Q: What does r2SCAN+rVV10 give for the band of the rock of CH3 bonded to Hf (the higher in wavenumber of 2 such; one mode per cell) at the reacting site after the step O-H* + Hf(MeCp)2Me(OMe) → O-Hf(MeCp)2Me* + MeOH on (101)-oriented alpha-cristobalite SiO2 with 4.9 Q3 Si-OH surface sites per nm² (1.6 nm² surface cell) (remark: such values missed their lab check in r2SCAN+rVV10; the product may have lower forms)?
A: The harmonic normal-mode frequency is 761 cm^-1 and the harmonic frequency of the deuterated isotopologue (D replacing H) is 570 cm^-1.